crystal & symmetry & method & result \\
\hline
Ag$_{2}$NiCl$_{4}$ & Cmmm, no. 65 & r2SCAN+U & electrons per atom (filled shells, Ag 4d) 9.9; band centre from the valence band top (filled shells, Ag 4d) -2.31 eV; electrons per atom (filled shells, Ni 3d) 8.3; band centre from the valence band top (filled shells, Ni 3d) -4.53 eV; electrons per atom (filled shells, Cl 3p) 5.6; band centre from the valence band top (filled shells, Cl 3p) -3.58 eV \\
Ca$_{2}$Ni$_{3}$Ga$_{5}$ & Ibam, no. 72 & r²SCAN & electrons per atom (filled shells, Ni 3d) 8.9; band centre from the Fermi level (filled shells, Ni 3d) -1.88 eV; electrons per atom (filled shells, Ga 4s) 1.3; band centre from the Fermi level (filled shells, Ga 4s) -6.37 eV; electrons per atom (filled shells, Ga 4p) 2.5; band centre from the Fermi level (filled shells, Ga 4p) -2.93 eV \\